Calculated properties

formula  symmetry  case  method  remark  result
GaAl7N8  Cm, No. 8  Ga-site Ru, alloy with ordered site occupancies  r2SCAN with HSE06 band edges  less sure for a partly filled d or f shell; the host's gap may be too narrow  transition level above valence band (+2/+1) 1.04 eV; transition level below conduction band (+2/+1) 4.19 eV; transition level above valence band (+1/0) 2.91 eV; transition level below conduction band (+1/0) 2.32 eV; transition level above valence band (0/-1) 3.63 eV; transition level below conduction band (0/-1) 1.60 eV
Ru (0001), bare  -  reaction [C2H5O]* + Hf(OtBu)4 → OtBu* + [C2H5O]Hf(OtBu)3 (Hf(OtBu)4 = tetrakis(tert-butoxo)hafnium) at a full inhibitor layer of ethanol (bound by EtOH → C2H5O* + ½ H2; 5.7 per nm²), less one molecule per cell,, cell footprint 1.57 nm², gas pressure set to 10 Pa  transition-state theory on r2SCAN+rVV10  not checked against measurements; an unconfirmed saddle; with estimated vibrations  log10 of the prefactor of the reaction from the adsorbed state in s⁻¹ (250 °C) 11.8; log10 of the rate constant of the reaction from the adsorbed state in s⁻¹ (250 °C) -3.2
amorphous InGaZnO4 with a low mass density of 4.75 g cm⁻³  -  O atom (bonded to 1 In, 1 Ga and 1 Zn at 1.83 to 2.17 Å), quenched structure 7, no defects  r2SCAN with semicore states  such values missed their lab check; a learned potential made the glass  quadrupole coupling C_Q of ¹⁷O 3.61 MHz
CH3NHCH2(ads) → CH3NHCH(ads) + H(ads) on the Cu(111) surface  -  -  r2SCAN+rVV10//rev-vdW-DF2  not checked against measurements  reaction energy (each species adsorbed separately) 0.43 eV
a-InGaZnO (In:Ga:Zn = 2:2:1)  -  O atom (bonded to 2 In and 2 Ga; 3.56 Å from the defect) at interstitial H (charge +1; as a hydroxyl; nearest metals Ga at 2.4 Å, Zn at 2.5 Å, Ga at 2.5 Å, Ga at 2.8 Å and In at 2.9 Å)  r2SCAN  not checked against measurements; a learned potential made the glass; includes a lasting rearrangement of the glass; without the cell's charged background, about 0.2 eV higher per unit of positive charge; with the core hole its sign may differ  initial-state O 1s binding-energy shift (relative to its element's mean in the defect-free film) 0.93 eV; initial-state O 1s binding-energy shift (relative to the same atom without the defect) -0.07 eV
wurtzite AlN with Y on 33.3% of the cation sites  -  (0001) film at -1% biaxial strain, one quasi-random Al32Y16N48 cell  r2SCAN  not checked against measurements  static permittivity perpendicular to c (at fixed strain) 10.33; static permittivity along c (at fixed strain) 13.24
LuZn2  Imma, No. 74  structure optimized with r2SCAN, axes chosen so that c > b > a  HSE06  -  mean Fermi velocity 7.26 ×10⁵ m/s
protonolysis reaction Rh(CH2CHCH2)3 + (CH3)3CNH2 → Rh((CH3)3CNH)(CH2CHCH2)2 + CH3CHCH2 in the gas phase  -  -  transition-state theory with Eckart tunneling on PW6B95-D3(BJ)//ωB97X-D3(BJ)  the same calculation in ωB97M-V missed its lab check on rates  log10 of the rate constant in cm³ molecule⁻¹ s⁻¹ (100 °C, high-pressure limit) -28.2; log10 of the rate constant in cm³ molecule⁻¹ s⁻¹ (200 °C, high-pressure limit) -25.7; log10 of the rate constant in cm³ molecule⁻¹ s⁻¹ (300 °C, high-pressure limit) -24.1; log10 of the rate constant in cm³ molecule⁻¹ s⁻¹ (400 °C, high-pressure limit) -22.9
non-crystalline Al3O3N  -  one He atom, most stable location in one simulation box, center-to-nearest-atom distance in undisturbed glass: 2.26 Å, shortest contact: He···O 2.33 Å  r2SCAN on r2SCAN+rVV10 geometries  not checked against measurements; a learned potential made the glass  solution energy (from the free gas, negative if bound) 0.53 eV
W2C  P-31m  Al on C's site, the lowest of the inequivalent sites  RPBE on r2SCAN geometries  not checked against measurements  solution energy (against bulk Al and diamond) 4.47 eV
initially bare Ge(100), with buckled dimers (p(2×2)), after adsorbing 0.8 HBr per nm²  -  1.28 nm² cell  r2SCAN+rVV10  -  mean Bader charge (added H bonded to 1 Ge) -0.29 e; mean H-Ge bond length (added H bonded to 1 Ge) 1.535 Å
Al_Hf defect at the head-to-tail 90° (011) domain wall in Pca21 HfO2  -  (a,c,b) twin with b and c interchanged, q = -1, defect site (0.5, 0.5, 0) in the nonpolar reference cell, 1 defect per 74 Å² of DW, DW migration with each O staying inside its cation tetrahedron  LDA on r2SCAN+rVV10 geometries  not checked against measurements; the periodic cell distorts the wall's potential step; the wall slides freely from some places; only estimated from the clean wall's barrier; uncorrected for its images' field, which can attract the wall  highest overall climb for the wall to pass the defect (easier direction) 0.293 eV; highest overall climb for the wall to pass the defect (harder direction) 0.316 eV
gas-phase dissociation SiF4(NH3)⁺ (in loosely held pieces) → SiF4 + NH3⁺  -  -  ωB97M-V//ωB97X-D3(BJ)  not checked against measurements  dissociation energy at 0 K 0.34 eV
amorphous indium-zinc oxide (1:2 In:Zn)  -  O atom (bonded to 3 In and 1 Zn; 3.15 Å from the defect) at interstitial H (charge +1; as a hydroxyl; nearest metals Zn at 2.3 Å, Zn at 2.4 Å, In at 2.4 Å, Zn at 2.4 Å and In at 2.8 Å)  HSE06 on r2SCAN geometries  such values missed their lab check; a learned potential made the glass  quadrupole coupling C_Q of ¹⁷O -2.40 MHz
a-InGaZnO (In:Ga:Zn = 5:1:3)  -  In atom (bonded to 4 O; to 5 O without the defect; 2.49 Å from the defect) at an O vacancy (charge +2; the missing O was bonded to 4 In; nearest metals In at 2.1 Å, In at 2.4 Å, In at 2.5 Å, In at 2.6 Å and Zn at 3.7 Å)  r2SCAN  such values missed their lab check, which had only other elements; a learned potential made the glass  quadrupole coupling C_Q of ¹¹⁵In 308 MHz; field-gradient asymmetry η 0.45
wurtzite AlN with La on 16.7% of the cation sites, with the dopants filling adjacent basal planes in turn  -  stress-free, Al40La8N48 cell  r2SCAN+rVV10  -  mean Born effective charge of Al (perpendicular to c) 2.59 e; mean Born effective charge of Al (along c) 2.87 e; mean Born effective charge of La (perpendicular to c) 4.10 e; mean Born effective charge of La (along c) 3.10 e; mean Born effective charge of N (perpendicular to c) -2.84 e; mean Born effective charge of N (along c) -2.91 e